When the reaction MoO2Cl2 → MoO2Cl* + Cl* at a full inhibitor layer of benzaldehyde (bound by benzaldehyde → C7H5O* + ½ H2; 2.0 per nm²) on clean Mo(110) (1.54 nm² periodic slab, gas held at 10 Pa) is calculated with transition-state theory on optB88-vdW//r2SCAN+rVV10 (remark: not checked against measurements; the inhibitors move aside, over an unknown barrier; with estimated vibrations), the log10 of the gross forward rate per site in s⁻¹ at 400 °C, not corrected for the reverse reaction is 4.2.
When the reaction pyridine → C5H5N(H)* (in which the surface's O-H bond parts, with what it took from the surface in brackets) on amorphous TiO₂ with 4.1 OH/nm² (1.46 nm² periodic slab, gas held at 10 Pa) is calculated with transition-state theory on ωB97M-V//r2SCAN+rVV10 (remark: r2SCAN+rVV10 missed its lab check on sticking probabilities; no saddle was found; one patch of a glass that a learned potential made), the log10 of the gross forward rate per site in s⁻¹ at 250 °C, not corrected for the reverse reaction is 4.4.
We ran transition-state theory on r2SCAN+rVV10 on the reaction O-H* + IiPr → O* and (IiPr·H)* (IiPr = 1,3-diisopropylimidazol-2-ylidene) on amorphous SiO2 with 4.1 OH per nm² (1.45 nm² cell, gas at 10 Pa) (remark: this method missed its lab check on sticking probabilities; no saddle was found; one patch of a glass that a learned potential made; the reference surface relaxed to a lower form; the slab has a lower form) and found that its log10 of the gross forward rate per site in s⁻¹ at 250 °C, not corrected for the reverse reaction is 4.3.
We ran transition-state theory on ωB97M-V//r2SCAN+rVV10 on the reaction O-H* + IiPr → O* and (IiPr·H)* (IiPr = 1,3-diisopropylimidazol-2-ylidene) on amorphous Al₂O₃ with 7.2 OH/nm² (2.22 nm² periodic slab, gas held at 10 Pa) (remark: r2SCAN+rVV10 missed its lab check on sticking probabilities; no saddle was found; one patch of a glass that a learned potential made; the path is probably at a poor site; the slab has a lower form) and found that its log10 of the gross forward rate per site in s⁻¹ at 250 °C, not corrected for the reverse reaction is 4.3.
When the reaction MoO2Cl2 → MoOCl2* + O* at a full inhibitor layer of butanal (bound by butanal → C4H7O* + H*; 3.8 per nm²) on bare TiSi₂ (C54) (001) (1.57 nm² periodic slab, gas held at 10 Pa) is calculated with transition-state theory on optB88-vdW//r2SCAN+rVV10 (remark: not checked against measurements; other bonds change too; the inhibitors move aside, over an unknown barrier; the slab has a lower form; with estimated vibrations), the log10 of the gross forward rate per site in s⁻¹ at 400 °C, not corrected for the reverse reaction is 4.2.
When the reaction [C2H5O]* + MoO2Cl2 → Cl* + [C2H5O]MoO2Cl* at a full inhibitor layer of ethanol (bound by EtOH → C2H5O* + ½ H2; 5.7 per nm²), less one molecule per cell, on clean Ru(0001) (1.57 nm² periodic slab, gas held at 10 Pa) is calculated with transition-state theory on rev-vdW-DF2//r2SCAN+rVV10 (remark: not checked against measurements; the adsorbed precursor is ionized, so this holds only at about one per cell; with estimated vibrations), the log10 of the gross forward rate per site in s⁻¹ at 400 °C, not corrected for the reverse reaction is 4.2.
When the reaction HfCp2Cl2 → Hf(C5H5)2Cl* + Cl* (HfCp2Cl2 = dichlorobis(cyclopentadienyl)hafnium) at a full inhibitor layer of butanethiol (bound by BuSH → C4H9* + S* + ½ H2; 2.7 per nm²), less one molecule per cell, on clean W(110) (1.48 nm² periodic slab, gas held at 10 Pa) is calculated with transition-state theory on rev-vdW-DF2//r2SCAN+rVV10 (remark: not checked against measurements; the inhibitors move aside, over an unknown barrier; with estimated vibrations), the log10 of the gross forward rate per site in s⁻¹ at 250 °C, not corrected for the reverse reaction is 4.1.